DFT results

Formula & Space group & Case & Theory & Result \\
\hline
Sr$_{3}$MnBi$_{2}$O$_{9}$ & P$\bar{3}$m1 & - & PBEsol & theoretical E$_{gap}$ 0.00 eV \\
Sr₂HfIrO₆ & C2/m & - & PBEsol & N(E) within ~0.2 eV of E$_{F}$ 0.488 states/eV per atom; spin polarization near the Fermi level -31.96 %; Hill shear modulus 50.08 GPa; Young's modulus (Voigt–Reuss–Hill average) 137.6 GPa; largest atomic spin magnetic moment 0.392 Bohr magnetons; ν$_{H}$ 0.374 \\
CoIr$_{4}$Zn & P4/mmm & - & HSE06 & theoretical E$_{gap}$ 0.00 eV \\
LaMnNP & P4/nmm & +1.5% biaxial strain in the (001) plane & PBEsol & magnetic moment per atom 0.29 μ_B/atom \\